First-principles data

r²SCAN+rVV10 gives the reaction Hf(NMe2)4 → C8H23HfN4* + H* (by C-H scission; Hf(NMe2)4 = tetrakis(dimethylamido)hafnium) at a full inhibitor layer of p-toluidine (bound by toluidine → C7H8N* + ½ H2; 1.9 per nm²), less one molecule per cell, on clean (0001) surface of ruthenium (supercell area of 1.57 nm²) a Bader charge of the reacting Ru atom at the transition state of 0.06 e, a Bader charge of the reacting C atom at the transition state of 0.20 e and a Bader charge of the reacting H atom at the transition state of -0.04 e.